Calculated properties

Compound	Space group	measured	Theory	Energy of formation [eV/atom]
CuSe	F-43m	CuSe (α, P63/mmc): formation enthalpy -39.5 kJ/mol (298 K)	r²SCAN	-0.19